c-Si, defect pair of a substitutional indium dopant and a substitutional tellurium dopant, charge 0, spin 1/2, about C3v symmetry, nucleus: Si with 4 Si at 2.35 to 2.36 Å, 5.77 Å from the atom with the most spin, mean of 6 alike
functional: HSE06 hybrid DFT
remark: the cell is far too small for this state; the isotropic part lacks core polarization
isotropic hyperfine constant a(²⁹Si): -21.9 MHz
b(²⁹Si) (A∥ = a + 2b): -0.35 MHz

ordered Hf₀.₅Zr₀.₅O₂ [Pc], tantalum on the hafnium site, polar orthorhombic phase, Hf and Zr in alternate (001) planes, charge -1, spin 1, about C1 symmetry, nucleus: O with 2 Zr at 2.12 to 2.25 Å, 1 Hf at 2.16 Å and 1 Ta at 2.17 Å, 2.17 Å from the atom with the most spin
functional: r2SCAN on HSE06 geometries
remark: in a test radical the isotropic part was over 25% off the all-electron value
¹⁷O A_iso: -2.98 MHz
anisotropic ¹⁷O hyperfine coupling constant b (A∥ = a + 2b): 1.96 MHz

amorphous SiBCN with 8% H (modelled as Si28B24N54C8H10), reaction B-C + CH3OH → B-OCH3 + H-C of one molecule with one B-C bond, at one 1.64 Å bond picked for a low transition state, with the attacked B bonded to 1 N and 2 C, and the leaving C to 2 B and 2 Si at angles of 91°, 117° and 121° to the bond, in the product
functional: r2SCAN+rVV10
remark: the glass is a bond-switching model; the molecule splits at another bond first
B–C distance (attacked atom to leaving atom): 3.01 Å
distance of the molecule's oxygen atom from the attacked boron atom: 1.37 Å
distance between the O of the molecule and the transferred H: 2.55 Å
distance between the leaving C and the transferred H: 1.10 Å

reconstructed bare monoclinic HfO₂(001) with O then replaced by 2 Br at 0.9 per nm², recoil ejection of Hf from the surface, kick along the outward normal to the Hf atom, which has 5 Hf-O and 1 Hf-Br bonds to the surface and lies 1.92 Å below the highest atom, 1.06 nm² cell at 0 K, one trajectory after a recoil of 14.96 eV, the departing fragment being the kicked atoms with any ligands that hung on them, less any that have broken away
functional: r2SCAN molecular dynamics
remark: may be off, as the trajectory didn't conserve energy well
rise of the departing fragment at 14.42 fs: 0.57 Å
rise of the departing fragment at 26.81 fs: 1.01 Å
rise of the departing fragment at 43.08 fs: 1.55 Å
rise of the departing fragment at 60.53 fs: 2.08 Å
rise of the departing fragment at 78.53 fs: 2.57 Å
rise of the departing fragment at 101.16 fs: 3.03 Å